First-principles data

compound & case & functional & remark & activation energy of the defect's diffusivity (charge +2, 100 to 400 °C) [eV] & log10 of the diffusivity's Arrhenius prefactor in cm²/s (charge +2, 100 to 400 °C) \\
\hline
low-density amorphous InGaZnO$_4$ (4.75 g/cm³) with an O vacancy & sample #7, 168 atoms & HSE06 (relaxed in HSE06) + transition-state theory with r²SCAN prefactors & a learned potential made the glass; not checked against measurements & 1.63 & -3.1 \\